DFT results

Crystal, Space group, System, Method, Remark, Result
Zn2SnO4 (P4122) with 6.25% of the Zn sites occupied by Ga (1.5×10²¹ cm⁻³), -, "periodic neutral impurity centers of point group 2, first coordination shell of 6 O, pristine r2SCAN lattice vectors, non-SOC calculation", HSE06 on r2SCAN geometries, "this method missed its lab check; another form is close in energy, and other methods may prefer it", theoretical change in the band gap on doping (between the host-like band edges) -0.187 eV
reaction Ti(NH3)CpCl* → Ti(HCl)(NH2)(Cp)* on N/Ti-terminated TiN(100), -, -, rev-vdW-DF2, this method puts whole depositions too far uphill, reaction energy (each species adsorbed separately) 2.89 eV
Cu, #225, "decohesion at a (111) layer of ruthenium atoms substituting for copper, 9.04 Ru atoms/nm² (1 per 2 primitive surface cells), charge-neutral supercell, cleaved between atomic layers 2.06 Å apart", r2SCAN+rVV10 on r2SCAN geometries, not checked against measurements, "change in the rigid work of separation per Ru atom (from the pure crystal's) 0.26 eV; peak traction (in rigid separation, estimated at r2SCAN's peak opening) 27.2 GPa; relative change in the peak traction (from the pure crystal's, estimated at r2SCAN's peak opening) 12.7 %"
α-Al2O3, #167, "La_{Al}-Zr_{Al}, 0 charge state, S = 1/2, symmetry close to C3", r2SCAN on HSE06 geometries, -, net spin on all the Al atoms 0.02 electrons; net spin on all the La atoms 0.12 electrons; net spin on all the O atoms 0.28 electrons; net spin on all the Zr atoms 0.59 electrons